First-principles data

A surface Ru atom (bonded to 9 Ru, and to F of the adsorbate; 1.2 Å below the adsorbate-free surface's top heavy atom; one of 2 alike) beside reacted F2 (split into 2 × F (on Ru)) on O(2×2)/Ru(0001) surface with hcp-site O at 1/4 ML coverage (coverage 0.99 per nm²) was studied in PBEsol ΔSCF on r2SCAN+rVV10 geometries (remark: its lab check passed, but had no case like this; other products may be lower), where its core-level Ru 3d5/2 binding energy (from the Fermi level, calibrated to one measured line) equals 280.08 eV and its core-level Ru 3d5/2 binding-energy shift (relative to the substrate's own line) equals 0.09 eV.